DFT results

[LAK on r2SCAN geometries] amorphous oxide of Ga and Zn in the atomic ratio 1:1, Zn atom (bonded to 4 O; 3.92 Å from the defect) at an O vacancy (charge +2; the missing O was bonded to 1 Ga and 3 Zn; nearest metals Ga at 2.1 Å, Zn at 2.2 Å, Zn at 2.3 Å, Zn at 2.4 Å and Zn at 3.7 Å) (remark: such values missed their lab check; a learned potential made the glass): ⁶⁷Zn C_Q = -10.4 MHz
[HSE06 on r2SCAN geometries] amorphous Ga-Zn oxide (Ga:Zn = 1:2), Zn atom (bonded to 4 O at 1.91 to 2.12 Å) (the higher in coupling of 2 such), defect-free, quenched sample 7 (remark: such values missed their lab check; a learned potential made the glass): ⁶⁷Zn C_Q = 26.1 MHz
[HSE06 on r2SCAN geometries] amorphous oxide of In and Zn in the atomic ratio 1:3, Zn atom (bonded to 5 O; 3.81 Å from the defect) at interstitial H (charge -1; as H on metal; nearest metals Zn at 1.6 Å, In at 1.9 Å, Zn at 2.7 Å, Zn at 3.0 Å and Zn at 3.1 Å) (remark: such values missed their lab check; a learned potential made the glass; usually not the lowest form at this charge): ⁶⁷Zn C_Q = 7.0 MHz
[HSE06 on r2SCAN geometries] amorphous oxide of In and Zn in the atomic ratio 1:1, Zn atom (bonded to 4 O at 1.87 to 2.08 Å), defect-free, quenched sample 5 (remark: such values missed their lab check; a learned potential made the glass): ⁶⁷Zn C_Q = -32.5 MHz
[HSE06 on r2SCAN geometries] amorphous phase of In-Ga-Zn-O with 2:1:3 cation stoichiometry, Zn atom (bonded to 4 O; 3.91 Å from the defect) at an O vacancy with one H 2.6 Å away (charge -1; as H on metal; the missing O was bonded to 3 In and 1 Zn; the metals nearest to the vacant site are In at 1.8 Å, Zn at 2.3 Å, In at 2.3 Å, In at 2.6 Å and Zn at 2.8 Å) (remark: such values missed their lab check; a learned potential made the glass; it may ionize in a larger cell; metals trap two of the electrons, and in HSE06 such forms are almost never as stable as charge +1): ⁶⁷Zn C_Q = -16.5 MHz
[LAK on r2SCAN geometries] amorphous oxide of In and Zn in the atomic ratio 1:2, Zn atom (bonded to 4 O; to 5 O without the defect; 3.25 Å from the defect) at interstitial H (charge -1; as a hydroxyl; nearest metals Zn at 2.7 Å, In at 2.7 Å, Zn at 2.8 Å, Zn at 3.1 Å and Zn at 3.1 Å) (remark: such values missed their lab check; a learned potential made the glass; it may ionize in a larger cell; metals trap two of the electrons, and in HSE06 such forms are almost never as stable as charge +1; includes a lasting rearrangement of the glass): ⁶⁷Zn C_Q = 35.0 MHz
[LAK on r2SCAN geometries] amorphous oxide of Ga and Zn in the atomic ratio 1:5, Zn atom (bonded to 4 O; to 5 O without the defect; 2.38 Å from the defect) at an O vacancy holding one H (charge -1; as H on metal; the missing O was bonded to 5 Zn; nearest metals Zn at 2.0 Å, Zn at 2.0 Å, Zn at 2.2 Å, Zn at 2.4 Å and Zn at 2.5 Å) (remark: such values missed their lab check; a learned potential made the glass; it may ionize in a larger cell; metals trap two of the electrons, and in HSE06 such forms are almost never as stable as charge +1): ⁶⁷Zn C_Q = -20.3 MHz
[r²SCAN] amorphous oxide of In and Zn in the atomic ratio 1:5, Zn atom (bonded to 4 O; 3.85 Å from the defect) at an O vacancy (charge +2; the missing O was bonded to 4 Zn; nearest metals Zn at 1.7 Å, Zn at 2.4 Å, Zn at 2.7 Å, Zn at 2.9 Å and In at 3.1 Å) (remark: such values missed their lab check; a learned potential made the glass; includes a lasting rearrangement of the glass): ⁶⁷Zn C_Q = 29.8 MHz, quadrupolar asymmetry parameter ηQ = 0.18
[r²SCAN] amorphous phase of In-Ga-Zn-O with 1:3:6 cation stoichiometry, Zn atom (bonded to 3 O at 1.85 to 1.90 Å), defect-free, quenched sample 8 (remark: such values missed their lab check; a learned potential made the glass): ⁶⁷Zn C_Q = 59.1 MHz, quadrupolar asymmetry parameter ηQ = 0.14
[LAK on r2SCAN geometries] amorphous In-Ga-Zn oxide (In:Ga:Zn = 2:1:2), Zn atom (bonded to 4 O; 2.45 Å from the defect) at an O vacancy (charge +2; the missing O was bonded to 1 In and 3 Zn; nearest metals Zn at 1.9 Å, Zn at 2.4 Å, Zn at 2.4 Å, In at 2.6 Å and Zn at 3.1 Å) (remark: such values missed their lab check; a learned potential made the glass): ⁶⁷Zn C_Q = -20.1 MHz